{"compound": "amorphous 2:1:2 indium-gallium-zinc oxide", "system": "O atom (neighbours Zn at 2.00 Å (which has 4 O), In at 2.05 Å (6 O), In at 2.09 Å (5 O)), pristine, quenched model 3, 1 eV broadening, energies calibrated against the measured ZnO peak", "method": "r2SCAN with half a core hole", "remark": "such values missed their lab check; a learned potential made the glass", "E_onset (O K-edge, σ = 0.25 Mb) [eV]": 530.65, "absorption-weighted mean photon energy ⟨E⟩ at the O K edge from 528 to 548 eV [eV]": 538.51, "X-ray absorption peak energy Ep (O K edge, 1st of 3 peaks) [eV]": 533.2, "E_peak (O K-edge XAS, 2nd of 3 peaks) [eV]": 538.3, "oxygen K-edge NEXAFS peak position (3rd peak out of 3) [eV]": 546.0}
{"compound": "amorphous 4:2:3 indium-gallium-zinc oxide", "system": "O atom (of a hydroxyl; neighbours Zn at 1.98 Å (which has 4 O), Zn at 2.05 Å (4 O), Zn at 2.06 Å (4 O); H at 0.989 Å; 0.99 Å from the defect) at interstitial H (charge +1; as a hydroxyl; nearest metals Zn at 2.3 Å, Zn at 2.4 Å, Zn at 2.8 Å, In at 2.9 Å and Zn at 2.9 Å), spectrum broadened by 1 eV, photon energies calibrated using the experimental ZnO peak", "method": "r2SCAN with a full core hole", "remark": "such values missed their lab check; a learned potential made the glass", "E_onset (O K-edge, σ = 0.25 Mb) [eV]": 533.95, "absorption-weighted mean photon energy ⟨E⟩ at the O K edge from 528 to 548 eV [eV]": 539.61, "X-ray absorption peak energy Ep (O K edge, 1st of 2 peaks) [eV]": 538.9, "E_peak (O K-edge XAS, 2nd of 2 peaks) [eV]": 543.8}